Simulation summary

PBEsol at r2SCAN's lattice gives B on Si's site next to P on Si's site in 3C-SiC (space group F-43m) (3C polytype, charge 0, Cs symmetry) an interatomic distance d_P–C from the defect P, averaged over 4 adjacent C atoms of 1.828 Å and an interatomic distance d_B–C from the defect B, averaged over 3 adjacent C atoms of 1.744 Å.